Simulation summary

crystal & space group & functional & energy relative to the composition-weighted average of Cd$_4$SSeTe$_2$ and Zn$_4$SSeTe$_2$ in their R3m forms [meV/atom] \\
\hline
Cd$_7$S$_2$Se$_2$Te$_4$Zn & Pm & GGA-PBEsol & -2.491 \\